Simulation summary

1. sp²-bonded amorphous BN, one Ar atom, lowest-energy site in one cell, centered 2.85 Å from the nearest atom of the pristine glass, shortest contact Ar–B 3.09 Å: PBE0-D3(BJ) on r2SCAN+rVV10 geometries (remark: not checked against measurements; the glass is a bond-switching model; bonds of the glass change; counted from a lower form of the glass) incorporation energy relative to the isolated gas species (negative if bound) -0.14 eV
2. SiCO glass without hydrogen (carbon content 9 at.%, represented by Si42C10O64), one NO molecule, lowest-energy site in one cell, centered 3.09 Å from the nearest atom of the pristine glass, shortest contact N–O 2.90 Å: r2SCAN on r2SCAN+rVV10 geometries (remark: not checked against measurements; the glass is a bond-switching model; the search can miss sites where the gas takes an electron or reacts) incorporation energy relative to the isolated gas species (negative if bound) -0.18 eV
3. cubic NiAl (Pm-3m, no. 221), Pd-on-Al substitution: optB86b-vdW on r2SCAN geometries (remark: not checked against measurements) heat of solution of palladium (references: bulk Pd and bulk Al) 0.84 eV
4. an extra Cu atom in amorphous ZrO2, charge +2, Fermi level at mid-gap, mean over cells' lowest sites: r²SCAN (remark: not checked against measurements; a learned potential made the glass) incorporation energy with respect to bulk Cu 0.60 eV, E_sol vs. isolated Cu atom -3.30 eV
5. an extra Ir atom in organosilicate glass (SiCOH) with two methyl groups to three Si, charge -1, Fermi level at mid-gap, mean over cells' lowest sites: DD-PBE0 on r2SCAN geometries (remark: not checked against measurements; the glass is a bond-switching model) E_sol vs. isolated Ir atom -0.58 eV
6. hexagonal Ti (P63/mmc, no. 194), interstitial N, energetically preferred site, N with 6 neighboring Ti, referenced to N2 gas: r²SCAN (remark: this method missed its lab check on heats of solution) solution energy without ZPE correction -4.23 eV, E_sol (with ZPE) -4.21 eV
7. an extra Al atom in amorphous Ru50Zr50, relaxed from the largest voids, mean over sites: RPBE on r2SCAN geometries (remark: not checked against measurements; a learned potential made the glass) incorporation energy with respect to bulk Al -0.74 eV, saddle-point energy of the lowest-barrier hop relative to bulk Al 0.30 eV
8. Ta4N5 (I4/m), Co on Ta's site: PBEsol on r2SCAN geometries (remark: not checked against measurements) heat of solution of cobalt (references: bulk Co and bulk Ta) 3.54 eV
9. interstitial Ru in amorphous AlN, net charge +4, Fermi energy at midgap, cell average over ground-state sites: PBEsol on r2SCAN geometries (remark: not checked against measurements; a learned potential made the glass) incorporation energy with respect to bulk Ru 6.56 eV, E_sol vs. isolated Ru atom -1.21 eV
10. cubic RuAl (Pm-3m, no. 221), Cu-on-Al substitution, chemical potentials bounded by the elemental phases or spontaneous vacancy formation, competing compounds not considered: optB86b-vdW on r2SCAN geometries (remark: not checked against measurements) dissolution energy of Cu from bulk Cu (Ru-rich) 0.98 eV, dissolution energy of Cu from bulk Cu (Al-rich) 2.24 eV
11. interstitial Ge atom in amorphous hydrogenated silicon nitride, a-SiN:H, containing 20 at.% H, net charge +4, Fermi energy at midgap, cell average over ground-state sites: PBEsol on r2SCAN geometries (remark: not checked against measurements; the glass is a bond-switching model; the guest binds to a flaw of the glass in some cells) incorporation energy with respect to bulk Ge 7.81 eV, E_sol vs. isolated Ge atom 3.66 eV
12. interstitial Bi atom in organosilicate glass (SiCOH) with CH3:Si = 1:1, net charge -1, Fermi energy at midgap, cell average over ground-state sites: PBEsol on r2SCAN geometries (remark: not checked against measurements; the glass is a bond-switching model) incorporation energy with respect to bulk Bi 3.88 eV, E_sol vs. isolated Bi atom 0.98 eV
13. WN (Pm-3m), Ag on N's site, rich limits set by the pure elements or spontaneous vacancies, ignoring other compounds: RPBE on r2SCAN geometries (remark: not checked against measurements) dissolution energy of Ag from bulk Ag (W-rich) 4.42 eV, dissolution energy of Ag from bulk Ag (N-rich) 4.89 eV
14. a-C:H with 36 at.% H (modeled as C96H54), one NH3 molecule, lowest-energy site in one cell, centered 2.12 Å from the nearest atom of the pristine glass, shortest contact H–C 2.11 Å: rev-vdW-DF2 on r2SCAN+rVV10 geometries (remark: not checked against measurements; the glass is a bond-switching model; for the intact gas, which may also react with the glass) incorporation energy relative to the isolated gas species (negative if bound) -0.02 eV
15. RhAl (Pm-3m), Cl trapped at a vacancy of Al, Cl next to 8 Rh and 6 Al, including the vacancy's formation, Cl taken from HCl with release of H2, removed Al referred to the pure element: RPBE on rescaled r2SCAN geometries (remark: not checked against measurements) solution energy without ZPE correction 5.48 eV, ZPE-corrected solution energy (ZPE from r2SCAN) 5.47 eV
16. interstitial Ru in amorphous Pd80Si20, inserted into the largest voids, then relaxed, average over sites: PBEsol on r2SCAN geometries (remark: not checked against measurements; a learned potential made the glass) incorporation energy with respect to bulk Ru 1.57 eV